gaseous NHCl, name: chlorohydridonitrogen
functional: B2GP-PLYP-D3(BJ)//ωB97X-D3(BJ)
remark: not checked against measurements; a ground state's spin is unsure
adiabatic ionization energy: 10.42 eV

Lu3Ge4 (Cmcm, no. 63), crystal structure from r²SCAN, cell edges a, b, c in order of increasing length
functional: r2SCAN+SOC + Boltzmann transport with a constant mean free path
remark: not checked against measurements
orbital magnetoresistance with the field perpendicular to the current (three-axis average, field × mean free path = 100 T nm): 3.0 %
orbital magnetoresistance with the field perpendicular to the current (three-axis average, field × mean free path = 1000 T nm): 61 %
orbital Δρ/ρ (B ∥ I, three-axis average, Bℓ = 100 T nm): 0.71 %
orbital Δρ/ρ (B ∥ I, three-axis average, Bℓ = 1000 T nm): 9.9 %

bare W(110) surface, reaction [C5H4N]* + Ru(EtCp)2 → EtCp* + [C5H4N]Ru(EtCp)* (Ru(EtCp)2 = bis(ethylcyclopentadienyl)ruthenium) at a full inhibitor layer of pyridine (bound by pyridine → C5H4N* + ½ H2; 4.7 per nm²), A = 1.48 nm², P = 10 Pa
functional: transition-state theory on rev-vdW-DF2//r2SCAN+rVV10
remark: not checked against measurements; from a constrained structure, not a true saddle; the final products' energy is unknown; with estimated vibrations
log10 of the site-normalized net reaction rate in s⁻¹ at 150 °C, with competing channels neglected: -63.3
log10 of the site-normalized net reaction rate in s⁻¹ at 250 °C, with competing channels neglected: -51.5
log10 of the site-normalized net reaction rate in s⁻¹ at 350 °C, with competing channels neglected: -43.5

gas-phase dissociative electron attachment e⁻ + Sc(OMe)3 → Sc(OMe)2⁻ + OCH3
functional: B2GP-PLYP-D3(BJ)//ωB97X-D3(BJ)
remark: not checked against measurements
thermodynamic energy threshold E_thr at 0 K: 4.29 eV

protolytic ligand substitution of RhCl(CO)2(g) with HN(CH3)2(g) that produces Rh(N(CH3)2)(CO)2(g) and releases HCl(g)
functional: PW6B95-D3(BJ)//ωB97X-D3(BJ)
remark: the same calculation in ωB97M-V missed its lab check on transition metals' reaction enthalpies
ΔH of reaction at 298 K: 67.5 kJ mol⁻¹

a-InGaZnO4 model prepared by cooling at 3 K/ps, O atom (bonded to 2 Ga and 1 Zn; 2.49 Å from the defect) at an O vacancy holding two H (charge +2; as one H on metal and a hydroxyl; the missing O was bonded to 3 Ga; nearest metals Ga at 1.6 Å, Ga at 2.1 Å, Ga at 2.7 Å, Ga at 2.9 Å and In at 3.4 Å)
functional: DFT-r2SCAN
remark: not checked against measurements; a learned potential made the glass; includes a lasting rearrangement of the glass; without the cell's charged background, about 0.2 eV higher per unit of positive charge; with the core hole its sign may differ
initial-state contribution to the O 1s binding energy shift from the average over O atoms in the defect-free film: 0.02 eV
initial-state O 1s core-level binding energy shift relative to the same atom in the defect-free structure: -0.21 eV

Si(100)-(2×1), with one Cl on each dimer atom, etch step (*Si)2(*SiCl)SiCl + HF(g) → (*Si)2SiClF + *SiHCl (HF breaking the Si-Si dimer bond), 1.18 nm² cell
functional: HSE06-D3(BJ)//r2SCAN+rVV10 with a ωB97M-V cluster correction
remark: not checked against measurements
reactant adsorption energy (negative if bound): -0.13 eV
E_rxn (product minus isolated reactants): -0.63 eV

clean alpha-phase Al2O3(0001) substrate after GeH4 adsorption, adsorbed as the whole molecule, 0.73 per square nanometre
functional: rev-vdW-DF2//r2SCAN+rVV10
remark: not checked against measurements
adsorption energy, defined as E(adsorbate/surface) − E(surface) − E(free adsorbate): -0.47 eV

α-trisilicon tetranitride (P31c, no. 159), Re incorporated on the Si sublattice, 6c site, 4-fold coordinated by nitrogen, average site–N distance 1.74 Å
functional: DD-RSH-CAM
remark: spin-orbit coupling matters here, and is left out; less sure for a partly filled d or f shell
double donor level (1+/2+) above Ev: 0.90 eV
double donor level (1+/2+) below Ec: 6.36 eV
donor level (0/1+) above Ev: 3.00 eV
donor level (0/1+) below Ec: 4.25 eV
acceptor level (1−/0) above Ev: 4.26 eV
acceptor level (1−/0) below Ec: 2.99 eV

Si dangling bond backed by two Si and one Ge near the SiO2/Si0.5Ge0.5(001) interface, with the Si0.5Ge0.5 strained to Si, 0.8 Å into the Si0.5Ge0.5 from interface 2, total charge 0, reaction: Si• + HF → Si-F + H
functional: DFT-r2SCAN
remark: one path at one site in one model; the released atom ends up bonded, not free; not checked against measurements
initial-state energy, EIS, with the lone neutral dangling bond and HF in the gas phase as the energy zero: -0.12 eV
apparent reaction barrier measured from the isolated neutral dangling bond and gaseous HF: 1.10 eV
formation energy of the final state from the neutral dangling bond and gas-phase HF: -0.99 eV
reaction energy for infinitely separated reactants and products: 0.33 eV

amorphous SiO2 bearing 4.1 OH groups per square nanometer, intact adsorbed NbCl5, adsorbed at a surface density of 0.69 × 10¹⁴ per cm²
functional: r2SCAN on r2SCAN+rVV10 geometries
remark: one small patch, and a learned potential made the glass; the surface is metastable, as it has a lower form
adsorption-induced vacuum level shift ΔE_vac (relative to the surface without adsorbate): 0.32 eV

bare Ru(0001) surface, reaction [C6H17N2Si]* + Hf(NEtMe)4 → NEtMe* + [C6H17N2Si]Hf(NEtMe)3* (Hf(NEtMe)4 = tetrakis(ethylmethylamido)hafnium) at a full inhibitor layer of bis(dimethylamino)dimethylsilane (bound by SiMe2(NMe2)2 → SiC6H17N2* + ½ H2; 1.9 per nm²), less one molecule per cell,, A = 1.57 nm², P = 10 Pa
functional: transition-state theory on optB88-vdW//r2SCAN+rVV10
remark: not checked against measurements; from a constrained structure, not a true saddle; with estimated vibrations
log10 of the rate constant from the adsorbed state in s⁻¹ at 250 °C: -16.3

TiSi2 (Strukturbericht C54), (011) twin boundary, Ni on Si site, one solute per 1.13 nm² of boundary, lattice parameters ordered a < b < c
functional: DFT-r2SCAN
remark: not checked against measurements; the fracture surfaces are metastable
ΔW_sep per solute atom (Rice-Wang), solute at the most stable site of either fracture surface, negative for embrittlement: -0.67 eV
W_sep(segregated) − W_sep(clean), solute at the lowest-energy site on either fracture surface: -0.09 J/m2
FS segregation energy of the solute from a substitutional site in bulk TiSi2, minimum-energy site on either fracture surface (negative = bound): -1.22 eV

non-crystalline In–Ga–Zn oxide with [In]:[Ga]:[Zn] = 3:1:2, O atom (bonded to 1 In, 1 Ga and 1 Zn; 2.85 Å from the defect) at interstitial H (charge +1; as a hydroxyl; nearest metals Zn at 2.2 Å, Ga at 2.5 Å, In at 2.6 Å, In at 2.9 Å and In at 2.9 Å)
functional: HSE06 on r2SCAN geometries
remark: such values missed their lab check; a learned potential made the glass
¹⁷O quadrupolar coupling constant C_Q: 5.01 MHz

bare Cu(111) surface, reaction RuO4 → RuO3* + O* at a full inhibitor layer of diethyl sulfide (bound by Et2S → C4H9S* + ½ H2; 2.7 per nm²), slab cell with a surface area of 1.48 nm²
functional: optB88-vdW//r2SCAN+rVV10
remark: not checked against measurements; the inhibitors move aside, over an unknown barrier
energy of the adsorbed products relative to the separated reactants: -2.15 eV

aqueous-phase conversion of [Co(C5H7O2)(H2O)4]⁺ to [Co(C5H7O2)(OH)(H2O)2] with release of H2O and H⁺, ligand, in any protonation state: acetylacetonate
functional: ωB97M-V/SMD//B3LYP-D4 with no outer waters and a literature proton hydration energy
remark: this method missed its lab check; the method's mean absolute error on like measurements is 4.1 log units
pKa (25 °C): 10.0
ΔG° of reaction at 25 °C: 57.1 kJ mol⁻¹

one Co atom on free-standing pristine monolayer h-BN, at 6% biaxial tension
functional: RPBE on r2SCAN+rVV10 geometries
remark: the same calculation in r2SCAN+rVV10 missed its lab check
binding strength at the deepest site, measured from the isolated atom (positive if bound): 0.27 eV
energy at the top of the pass-through barrier, relative to the atom far from the sheet: 2.07 eV

dangling bond on a silicon atom with two Si and one O nearest neighbors, in the vicinity of the Al2O3/Si(001) interface, 0.6 Å deep in Si, interface 2, bottom Si(001)/Al2O3 interface
functional: TASK
remark: one site in one model; shallow levels aren't counted
stable charge state q for EF = EV (Si): 1 e
equilibrium defect charge for the Fermi level at EC of Si: -1 e

pseudomorphically strained Zr thin film on an adsorbate-free ZrN(100) substrate, 2-monolayer film
functional: r2SCAN+rVV10
work function Φ: 4.05 eV
shortest bond from the contact layer to a substrate N atom: 2.28 Å
top-layer spin magnetic moment per atom (Hirshfeld, absolute value): 0.64 μB
surface d-band center vs. EF, top layer: 1.47 eV

dissociation of adsorbed HCHO into adsorbed HCO and H on CH-precovered Ir(111) (3.9 CH per nm²), lateral cell area: 1.03 nm²
functional: r2SCAN+rVV10//rev-vdW-DF2
remark: the same calculation in rev-vdW-DF2 missed its lab check on clean surfaces' barriers; the saddle is mainly another motion than the bond's breaking; the clean surface's value is doubtful
change in apparent activation energy relative to the clean surface, both measured from the gas phase: 0.15 eV

surface-hydroxylated m-HfO2(001) (7.6 OH_br/nm²), Cl atom (in Cl4Ta; bonded to Ta; accepting an H bond from O) of the adsorbed product of the step O-H* + TaCl5 → O-TaCl4* + HCl, adsorbed at a surface density of 0.95 × 10¹⁴ per cm²
functional: r2SCAN+rVV10
remark: the product may have lower forms
Cl–Ta bond length: 2.41 Å
H···A distance as acceptor A in O–H···A: 2.53 Å
height relative to the topmost heavy atom of the surface before adsorption: 2.7 Å

CH2CHCHCH2-covered Mo(110), lateral cell area: 1.12 nm²
functional: rev-vdW-DF2
work function at an adsorbate density of 3.6 nm⁻²: 3.46 eV
mean Bader partial charge summed over each adsorbate, at 3.6 adsorbates per square nanometer: -1.18 e

wz-GaN with a cation-site B concentration of 12.5%, fully relaxed Ga42B6N48 supercell, one special quasi-random structure
functional: HSE06 on r2SCAN+rVV10 geometries
remark: this method missed its lab check
theoretical band gap Eg (counting any defect levels): 3.60 eV

Y/F co-substituted tetragonal ZrO2 of space group P42/nmc, with Y on 12.5% of cation sites and F on 6.25% of anion sites, fully relaxed Zr28Y4O60F4 supercell, one special quasi-random structure
functional: r2SCAN+rVV10
remark: the tetragonal cell is distorted, and is tetragonal only on average
mass density ρ: 5.956 g/cm^3
effective polar-mode frequency: 207 cm^-1

tetragonal barium titanium oxide (P4mm, no. 99), In incorporated on the Ba sublattice
functional: DD-RSH-CAM
remark: the perfect host is probably unstable at 0 K; this method missed its lab check on levels
PL FWHM (300 K, hole capture, initial charge 0): 0.62 eV

ionizing collision of an electron with a free ReOF5 molecule producing ReOF4 + F⁺ + 2e
functional: PBE0-D3(BJ)//ωB97X-D3(BJ)
remark: not checked against measurements
thermodynamic energy threshold E_thr at 0 K: 20.11 eV

reaction Ir(acac)(CO)2* + H* → Ir(CO)2* + Hacac* on Al/Ir-terminated IrAl(110), Hacac: acetylacetone (enol), acac: acetylacetonate
functional: RPBE//rev-vdW-DF2
remark: this method puts whole depositions too far uphill
ΔEr (each adsorbed species calculated separately): 0.31 eV

ZnO (zinc monoxide), Al incorporated on the Zn sublattice complexed with a missing Zn atom, at the lowest point of the migration energy curve
functional: DFT-HSE06
remark: a rival form or path lies close; not checked against measurements
lowest of the three principal elastic dipole components, charge -1, Fermi level pinned to the VBM (positive = lattice dilation): -3.3 eV
intermediate principal double-force moment of the defect (elastic dipole, positive = expansive), charge -1, Fermi level at the top of the valence band: -2.7 eV
elastic dipole tensor, max. principal value (q = -1, EF at VBM, > 0 for expansion): -1.2 eV

perovskite-type CaHfO3, film orientation: (111), biaxial strain: +2%, SG: P21/c
functional: DD-PBE0 on r2SCAN+rVV10 geometries
remark: not checked against measurements
theoretical band gap Eg: 6.64 eV

Si(001)-(2×1):H with a single P atom directly beneath the reaction site, reaction Si3H8(g) + H* → SiH3* + Si2H6(g) (exchange with a surface group; the molecule's Si atom gives one of its own H atoms to the leaving group, and takes the surface's) at a surface Si atom, lateral cell area of 2.36 nm²
functional: transition-state theory on r2SCAN+rVV10
remark: not checked against measurements; its electronic state is in doubt; other bonds change too
common logarithm of the barrier-crossing frequency per free site, in s⁻¹, from the gas at 1 Torr and 400 °C: -7.6
common logarithm of the barrier-crossing frequency per free site, in s⁻¹, from the gas at 1 Torr and 600 °C: -5.2
common logarithm of the barrier-crossing frequency per free site, in s⁻¹, from the gas at 1 Torr and 800 °C: -3.7
common logarithm of the barrier-crossing frequency per free site, in s⁻¹, from the gas at 1 Torr and 1000 °C: -2.7
log10 k (s⁻¹) for barrier crossing from the adsorbed state, 400 °C: 1.8
log10 k (s⁻¹) for barrier crossing from the adsorbed state, 600 °C: 4.6

CoSi2 (Fm-3m), Mn on Si's site
functional: r2SCAN + defect scattering theory
remark: not checked against measurements; it's magnetic in only some functionals
residual resistivity increase per at.% of defects, dilute limit: 16.7 μΩ cm per at.%

the bcc W(110) / about 7 Å of melt-quenched WO2 / bcc W(110) junction, the lowest in energy of 3 small samples, listed from the bottom up, close-packed rows parallel
functional: r2SCAN + Landauer transport
remark: this method missed its lab check on sharp joins of pure metals; a learned potential made the glass; the film has reacted with the leads
ASR (area-specific resistance): 11.6 fΩ m²
mean electron reflection probability: 90.3 %
specific Landauer conductance (per unit area): 0.07806 ×10¹⁵ S/m²